Calculations on hexagonal Li<sub>10</sub>N<sub>3</sub>Cl [No. 187] with r2SCAN yield a CBM effective mass of 0.40 m_e.

Calculations on Rb2NpPuBr8 [P-1] with r2SCAN+rVV10 yield an atomic volume of 37.9 Å3/atom.

With r2SCAN+rVV10, we obtain for trigonal GaSiSe<sub>3</sub> [No. 162] a m<sub>h</sub> (∥ ab) of 1.8 m_e and a hole effective mass along the c axis of 0.55 m_e.

Calculations on triclinic AgC<sub>3</sub>N<sub>2</sub>H<sub>6</sub>S [No. 2] with r2SCAN+rVV10 yield a NN N–H separation of 1.02 angstrom, a NN C–H separation of 1.09 angstrom, a NN C–N separation of 1.17 angstrom, a NN C–S separation of 1.64 angstrom and a NN Ag–N separation of 2.24 angstrom.

With r2SCAN, we obtain for tetragonal SrRuRhSb<sub>2</sub> [No. 119] an interband contribution to ε<sub>2</sub> at 0.5 eV of 18, an interband contribution to ε<sub>2</sub> at 0.75 eV of 27, an interband contribution to ε<sub>2</sub> at 1 eV of 28, an interband contribution to ε<sub>2</sub> at 1.25 eV of 19, an interband contribution to ε<sub>2</sub> at 1.5 eV of 19 and an interband contribution to ε<sub>2</sub> at 2 eV of 17.

Calculations on orthorhombic Y<sub>2</sub>AlSb [No. 38] with r2SCAN+rVV10 yield an interband contribution to ε<sub>2</sub> at 3 eV of 14 and an interband contribution to ε<sub>2</sub> at 5 eV of 9.3.

With r2SCAN, we obtain for tetragonal Fe<sub>2</sub>NiIr<sub>6</sub> [No. 136] a ħω_p of 3.28 eV, an RMS Fermi velocity of 2.64 ×10⁵ m/s, a ρ·λ of 13.6 ×10⁻¹⁶ Ω m², an ω<sub>p</sub>,min of 3.27 eV, a ħω_p (max) of 3.30 eV and a resistivity–mean free path product along the best axis of 13.3 ×10⁻¹⁶ Ω m².

With r2SCAN, we obtain for CaSc2S4 [Fd-3m] a number of electrons in occupied 3d states per Sc atom of 1.5, a number of electrons in occupied 3p states per S atom of 5.0 and a S 3p-band center vs. VBM (occupied states) of -1.57 eV.